Computed values

ordered W$_{0.5}$Mo$_{0.5}$Se$_2$, freestanding sheet | DFT-PBE | hole effective mass m$_h$* harmonically averaged over directions 0.517 mₑ
La-Ag-Zn compound LaAgZn [P$\bar{6}$m2, No. 187], in the unit cell of LaAgCu | vdW-DF | D(E) averaged from about 0.2 eV below to about 0.2 eV above E$_F$ 0.915 states/eV per atom | mean magnitude of the group velocity on the Fermi surface 3.681 10⁵ m/s
Li4Co3OF8 [Cm] | DFT-PBEsol | magnetization M 0.56 Bohr magnetons per atom
ordered Ta$_{0.5}$Nb$_{0.5}$SeSI$_2$, freestanding sheet, +3% in-plane uniaxial strain perpendicular to the shortest lattice vector | DFT-PBEsol | electron band mass 1.03 mₑ
ZrNb$_2$CN$_2$ [Immm, No. 71], in the unit cell of TaNb$_2$CN$_2$ | DFT-PBEsol | D(E) averaged from about 0.2 eV below to about 0.2 eV above E$_F$ 0.394 states/eV per atom
lutetium yttrium scandium oxide (Lu$_2$YSc$_3$O$_9$) [P3m1, No. 156], in the unit cell of La$_2$YSc$_3$O$_9$ | DFT-r2SCAN | mean nearest-neighbour distance 2.232 angstrom | average distance from the Lu site to its 7 nearest neighbors 2.381 angstrom
ordered Hf$_{0.25}$Ti$_{0.75}$O$_2$ [C2/m, No. 12] | GFN1-xTB (tight binding) | atomic volume 9.7 Å³/atom
MnAu2 [I4/mmm], +1.5% biaxial strain in the (001) plane | AM05 | atomic volume 16.1 Å³/atom